Calculated properties

| compound | symmetry | functional | 400–700 nm absorption cross section per volume of a sphere in water in the small-particle limit [μm²/μm³] | 700–1350 nm absorption cross section per volume of a sphere in water in the small-particle limit [μm²/μm³] |
|---|---|---|---|---|
| Rh₂ZrSi₂ | I4/mmm, No. 139 | r2SCAN meta-GGA | 19 | 4.7 |